DFT results

* amorphous InGaZnO4 of low density (5.24 g/cm³), In atom (bonded to 5 O; 3.69 Å from the defect) at an O vacancy (charge +2; the missing O was bonded to 1 In and 2 Ga; nearest metals Ga at 1.9 Å, Ga at 2.2 Å, In at 2.7 Å, Ga at 3.2 Å and Zn at 3.5 Å): HSE06 on r²SCAN geometries (remark: such values missed their lab check, which had only other elements; a learned potential made the glass) C_Q (e²qQ/h) of ¹¹⁵In 184 MHz